Calculated properties

When a (110) surface slab of Mg2AuAg (thickness of about 9 Å, with substitution of the outermost Ag by Pd) is calculated with HSE06 (remark: doubtful: the k-mesh, or the interpolation on it, may be too coarse), the vacuum work function is 4.03 eV.

When the (11-20) surface of MgLa2NbO6 [R-3, #148] (t_film = 8.6 Å) is calculated with PBEsol, the vacuum work function is 3.31 eV.